First-principles data

LAK on r²SCAN geometries run on am-InGaZnO₄, Ga atom (bonded to 6 O; 3.54 Å from the defect) at an O vacancy holding one H (charge -1; as H on metal; the missing O was bonded to 1 In, 1 Ga and 1 Zn; nearest metals In at 1.5 Å, Ga at 1.6 Å, Ga at 2.6 Å, Ga at 3.5 Å and Ga at 3.6 Å) (remark: such values missed their lab check; a learned potential made the glass; the structure isn't a minimum in HSE06; metals trap two of the electrons, and in HSE06 such forms are almost never as stable as charge +1) finished: quadrupole interaction constant C_Q of the ⁷¹Ga nucleus = 6.8 MHz